First-principles data

The (010) surface of YAl3N4 (yttrium aluminum nitride) (Cm) (4.9 Å film) was studied in DFT (PBE), where its γ_surf equals 1.41 J/m2. Within DFT (r2SCAN), Hg substituting for Ga (site 1 of 2) in Ga2AlN3 (P63mc) (1 in 12) is found to have a substitutional energy of 5.56 eV. The (11-20) surface of AuCd (P-6m2) (9.1 Å film) was studied in PBE+D3 (remark: doubtful: it includes the strain energy of another functional's geometry), where its γ_surf equals 1.18 J/m2. Within hybrid DFT (HSE06), a neutral Sn-on-Si antisite in SnSi2Ge3 (I-4m2) (under +1% of biaxial strain in the (001) plane, 54-atom cell) is found to have a calculated width of the largest electronic gap close to E_F of 0.838 eV and a calculated energy separation between the highest filled and lowest empty states of 0.838 eV.